Simulation summary

KTl2Co2F7 in C2 by r²SCAN+U => magnitude of the spin contribution to the cobalt magnetic moment in the presence of SOC 2.62 Bohr magnetons
monoclinic Ca$_3$Y$_2$NpN$_6$ in C2/m by r²SCAN => magnitude of the spin contribution to the neptunium magnetic moment in the presence of SOC 1.07 Bohr magnetons
monoclinic GdICl$_2$ in C2/m by r²SCAN+rVV10 => magnitude of the spin contribution to the gadolinium magnetic moment in the presence of SOC 6.92 Bohr magnetons
trigonal LiScPuCl$_6$ in P$\bar{3}$1c by r²SCAN+U => magnitude of the spin contribution to the scandium magnetic moment in the presence of SOC 0.19 Bohr magnetons, magnitude of the spin contribution to the plutonium magnetic moment in the presence of SOC 5.20 Bohr magnetons, total spin magnetic moment with spin-orbit coupling 5.86 μB per formula unit
monoclinic Ac$_3$Tc$_2$O$_{10}$ in C2/m by r²SCAN => magnitude of the spin contribution to the technetium magnetic moment in the presence of SOC 0.21 Bohr magnetons
monoclinic La$_8$CoNiPt$_2$ in P2/m by r²SCAN => magnitude of the spin contribution to the cobalt magnetic moment in the presence of SOC 0.17 Bohr magnetons, total spin magnetic moment with spin-orbit coupling 0.57 μB per formula unit
cubic Mo$_3$FePtN in P2$_1$3 by r²SCAN => magnitude of the spin contribution to the iron magnetic moment in the presence of SOC 2.93 Bohr magnetons, total spin magnetic moment with spin-orbit coupling 2.60 μB per formula unit
trigonal SrUTaO$_6$ in P$\bar{3}$1c by r²SCAN+U => magnitude of the spin contribution to the uranium magnetic moment in the presence of SOC 0.83 Bohr magnetons, total spin magnetic moment with spin-orbit coupling 0.93 μB per formula unit
tetragonal Gd$_2$Ti$_2$O$_5$Te$_2$ in I4/mmm by r²SCAN+rVV10 => magnitude of the spin contribution to the gadolinium magnetic moment in the presence of SOC 6.87 Bohr magnetons
monoclinic TlUBr$_4$ in C2/c by r²SCAN+U => magnitude of the spin contribution to the uranium magnetic moment in the presence of SOC 2.59 Bohr magnetons, total spin magnetic moment with spin-orbit coupling 2.91 μB per formula unit
monoclinic BiMnSn$_2$Te$_5$ in P2$_1$ by r²SCAN+rVV10 => magnitude of the spin contribution to the manganese magnetic moment in the presence of SOC 3.92 Bohr magnetons
monoclinic KPdCmO$_3$ in C2/m by r²SCAN => size of the spin moment μ$_S$ per curium atom with spin-orbit interaction included 6.17 Bohr magnetons